Calculated properties

beta-MoGe2, -1.2% (100) biaxial strain
functional: SG4
DOS within ~0.2 eV of E_F: 0.209 states/eV per atom
mean Fermi velocity ⟨v_F⟩: 4.084 10⁵ m/s
ΔE vs. the undeformed cell: 5.511 meV/atom
avg. in-plane stress (+ = tension): -4.921 GPa

Ru2Ga2Ge [#164], at the lattice parameters of Co2Ga2Ge
functional: PBEsol
DOS within ~0.2 eV of E_F: 0.406 states/eV per atom

Sc2TaCo [Imm2], +2% biaxial strain in the (010) plane
functional: HSE06
DOS within ~0.2 eV of E_F: 0.454 states/eV per atom
mean Fermi velocity ⟨v_F⟩: 4.554 10⁵ m/s
ΔE vs. the undeformed cell: 11.84 meV/atom
avg. in-plane stress (+ = tension): 4.966 GPa

B2 USb
functional: HSE06
DOS within ~0.2 eV of E_F: 0.608 states/eV per atom
near-E_F spin polarization: 67.88 %
largest local magnetic moment (spin contribution): 2.685 μB
E − E_rocksalt: 238.7 meV/atom
lab value: USb (phase not stated): ordered moment = 2.78 μB (for U, 78 K, neutron diffraction)

Ca5Au4Pb [#123]
functional: r2SCAN
remark: doubtful
DOS within ~0.2 eV of E_F: 0.521 states/eV per atom

MgNi2Ga [#225], at the lattice parameters of MgPd2Ga
functional: r2SCAN
DOS within ~0.2 eV of E_F: 0.632 states/eV per atom
mean Fermi velocity ⟨v_F⟩: 4.507 10⁵ m/s
near-E_F spin polarization: -40.96 %
largest local magnetic moment (spin contribution): 0.409 μB

Co2TiSi2 [#139]
functional: HSE06
DOS within ~0.2 eV of E_F: 0.319 states/eV per atom

AuCu [#221]
functional: WC+SOC
DOS within ~0.2 eV of E_F: 0.312 states/eV per atom
mean Fermi velocity ⟨v_F⟩: 10.49 10⁵ m/s